{"compound": "Nb(PF₆)F₄", "space_group": "P1̄, #2", "method": "r2SCAN+rVV10", "elastic stiffness constant C45 [GPa]": 0.1, "elastic stiffness constant C46 [GPa]": -0.3, "elastic stiffness constant C56 [GPa]": -2.2}
{"compound": "Cs₂CuAsO₄", "space_group": "P2₁/m, #11", "method": "r2SCAN", "energy above the hull (EAH) [meV/atom]": 0.0, "energy of cohesion [eV atom⁻¹]": 4.01, "theoretical density [g/cm3]": 4.59}
{"compound": "Sc₃CoNi₈", "space_group": "R3m, #160", "method": "r2SCAN", "average Bader charge of Sc [e]": 1.54, "average Bader charge of Co [e]": -0.04, "average Bader charge of Ni [e]": -0.57}
{"compound": "La₆GeTe₅", "space_group": "C2/m, #12", "method": "r2SCAN+rVV10", "centroid of the occupied Ge 4p PDOS (EF = 0) [eV]": -1.70, "number of electrons in occupied 5s states per Te atom": 1.6, "centroid of the occupied Te 5s PDOS (EF = 0) [eV]": -12.12, "number of electrons in occupied 5p states per Te atom": 4.4, "centroid of the occupied Te 5p PDOS (EF = 0) [eV]": -3.86}